DFT results

bcc Fe (Im-3m) (+1% biaxial strain in the (001) plane) was studied in DFT-PBE, where its density of states within about 0.2 eV of the Fermi energy equals 0.975 states/eV per atom, its mean Fermi velocity ⟨vF⟩ equals 3.891 10⁵ m/s, its degree of spin polarisation around EF equals 45.15 %, its largest local spin magnetic moment μ_spin equals 2.212 μB, its strain energy equals 1.648 meV/atom and its mean in-plane normal stress in the tension-positive convention equals 2.646 GPa. As measured, unstrained Fe (Im-3m) has an ordered moment of 2.18 μB (for Fe, net of 3d and 4s parts, neutron diffraction).